When an interstitial hydrogen atom (H_i) in orthorhombic Ca3InP3 (space group Pnma) is calculated with HSE06 hybrid DFT, the E(+/-) - E_VBM is 1.16 eV and the E_CBM - E(+/-) is 0.51 eV.
When the (10-11) surface of sudburyite (PdSb) (space group P63/mmc) (ending in half a plane of Pd over Sb) is calculated with r2SCAN meta-GGA, the displacement of surface palladium atoms away from the middle of the slab is -1.08 angstrom.